First-principles data

crystal	space group	case	functional	remark	result
Zn7S5SeTe	R3m	neutral S interstitial, 42-atom cell	BEEF-vdW	-	calculated maximum bandgap in the neighbourhood of the Fermi energy 1.076 eV; calculated energy gap between occupied and unoccupied states 1.076 eV
rocksalt indium phosphide	-	Sb dopant on a P site (SbP), on 1 of 16 sublattice sites	DFT-HSE06	-	electronic DOS in a window of about ±0.4 eV centered on the Fermi energy 0.395 states/eV per atom
HfCl2Br2	P2/c	-	r²SCAN+D3(BJ)	-	calculated bandgap energy 3.76 eV
Ba₅Sb₄	P2₁/c	S dopant on a Sb site (SSb) (7-fold site), on 1 of 16 sublattice sites	DFT-r2SCAN	doubtful: differences from other cells or methods may come from unequal k-meshes, smearings or other settings	maximum local spin moment 0.198 Bohr magnetons
Tl2O2ClBr	Pmm2	sheet, 2 layers	MS1	doubtful	directional harmonic mean hole mass ⟨1/mh*⟩⁻¹ 2.001 m_e
Cu3Au-type Pt₃In	-	Ir dopant on a Pt site (IrPt), on 1 of 24 sublattice sites	DFT (LDA)	-	electronic DOS in a window of about ±0.4 eV centered on the Fermi energy 0.726 states/eV per atom
In3AlSb4	P3m1	neutral Sb vacancy (site 4 of 4), 32-atom cell, from the pure elements	DFT-r2SCAN	-	E_f 2.69 eV
(010)-oriented Hf₄NbC₂N₃ surface	Cm	4.5 Å thick film	DFT-HSE06	doubtful: it includes the strain energy of another functional's geometry	surface energy σ 1.76 J/m²